DFT results

- POFCl2 in P21/c, at 4 GPa: r²SCAN+D4 computed minimum vertical band gap 6.085 eV
- CdMg3ZnS2Te3 in Cm, -2.4% biaxial strain in the (001) plane, other dimensions held: HSE computed minimum vertical band gap 2.303 eV